DFT results

Formula  Space group  System  Functional  Result
orthorhombic Ag3Cu3Sn2  #38  -  DFT-PBE  longest distance from Sn to its first shell of neighbours 3.298 Å
epsilon-Cu3Sn  #59  -1.2% (001) biaxial strain  DFT-PBEsol  longest distance from Sn to its first shell of neighbours 2.768 Å; strain normal to the (001) plane 1.686 %
WSnSe4  Pmn21  -  rev-vdW-DF2  longest distance from Sn to its first shell of neighbours 2.900 Å
orthorhombic ordered SnS1.5Se0.5  #44  [100] axis strained uniaxially by +1.2%  DFT (r2SCAN)  longest distance from Sn to its first shell of neighbours 2.704 Å; mean transverse strain -0.267 %
α-SnS  Pnma  +3% biaxial strain in the (100) plane  rev-vdW-DF2  longest distance from Sn to its first shell of neighbours 2.710 Å; strain normal to the (100) plane -1.668 %
orthorhombic ordered Sn0.5Ge0.5O2  #65  -  DFT-PBEsol  longest distance from Sn to its first shell of neighbours 2.076 Å
monoclinic Sn3GeSi8  #8  [010] axis strained uniaxially by -1%  DFT-PBEsol  longest distance from Sn to its first shell of neighbours 2.616 Å; mean transverse strain 0.190 %
monoclinic ordered Hg2Sn0.5Ge0.5Se4  #5  [010] axis strained uniaxially by +3.6%  DFT-PBE  longest distance from Sn to its first shell of neighbours 2.587 Å; mean transverse strain -0.890 %